YPd2ZnGa2(11-20) surface (space group P-3m1), film thickness 6.4 Å | HSE | calculated band gap 0.00 eV
Hf2TiTe6 (space group R-3), 2D slab, 2 monolayers | r2SCAN+D3(BJ)-ATM+SOC (remark: doubtful: the k-mesh, or the interpolation on it, may be too coarse) | density of states within about 0.2 eV of the Fermi level 0.348 states/eV per atom